Calculated properties

Crystal, Symmetry, Case, Theory, Remark, Result
AlZr2Mg, "P4/mmm, tetragonal", -, LDA, -, average DOS within approximately ±0.2 eV of the Fermi level 0.668 states/eV per atom; ⟨v_F⟩ 3.584 10⁵ m/s; shear modulus (VRH average) 44.48 GPa; Hill Young's modulus E_H 114.0 GPa; elastic stiffness coefficient c11 134.5 GPa; elastic stiffness coefficient c12 76.19 GPa
ZrHfN2, "P6_3/mmc, hexagonal", -, vdW-DF3-opt1, -, average DOS within approximately ±0.2 eV of the Fermi level 0.096 states/eV per atom
InSnSb, P63mc, -1.2% uniaxial strain along [0001], HSE06, doubtful, average DOS within approximately ±0.2 eV of the Fermi level 0.346 states/eV per atom
Ga4Co3Mn, "P4/mmm, tetragonal", +3% uniaxial strain along [001], r²SCAN, -, average DOS within approximately ±0.2 eV of the Fermi level 0.504 states/eV per atom; near-E_F spin polarization 13.51 %; largest local magnetic moment (spin contribution) 3.283 Bohr magnetons; strain energy per atom 5.380 meV atom⁻¹; uniaxial stress (tension positive) -0.613 GPa
Ti3Ir2NiAl3, P-62m, +3% biaxial strain in the (0001) plane, PBEsol, -, average DOS within approximately ±0.2 eV of the Fermi level 0.564 states/eV per atom; strain energy per atom 25.55 meV atom⁻¹; mean in-plane stress (negative in compression) 8.898 GPa
InIr2Zr, "P4/mmm, tetragonal", -, LDA, -, average DOS within approximately ±0.2 eV of the Fermi level 0.368 states/eV per atom
Cu3Zr2Si, "R-3m, rhombohedral", on the lattice of Zr2Rh3Si, PBEsol, -, "average DOS within approximately ±0.2 eV of the Fermi level 0.788 states/eV per atom; near-E_F spin polarization 0.97 %; largest local magnetic moment (spin contribution) 0.578 Bohr magnetons; intraband plasma frequency ω_p (isotropic average) 3.526 eV; ħω_p,ab 3.305 eV; Drude plasma energy ħω_p along the c axis 3.931 eV"
WTa2SiC4, "P3m1, trigonal", -, LDA, -, average DOS within approximately ±0.2 eV of the Fermi level 0.491 states/eV per atom
Ge3Si2C, P3m1, -0.5% biaxial strain in the (10-10) plane, SG4, -, average DOS within approximately ±0.2 eV of the Fermi level 0.106 states/eV per atom; strain energy per atom 0.590 meV atom⁻¹; mean in-plane stress (negative in compression) -1.009 GPa
Ti4CN3, "Pmmm, orthorhombic", on the lattice of Hf4CN3, LDA, -, average DOS within approximately ±0.2 eV of the Fermi level 0.498 states/eV per atom
AlW2Ti3, "P4/mmm, tetragonal", -, LDA, -, average DOS within approximately ±0.2 eV of the Fermi level 0.959 states/eV per atom
Cr5Ti, "C2/m, monoclinic", -, r²SCAN, -, average DOS within approximately ±0.2 eV of the Fermi level 0.626 states/eV per atom